TaV3Co4Ge4 in P-1 by MACE-MPA-0 (machine-learned potential) -> atomic volume 13.3 Å³/atom
Sb2SSe2 in P-3m1 by r2SCAN+rVV10 -> atomic volume 26.6 Å³/atom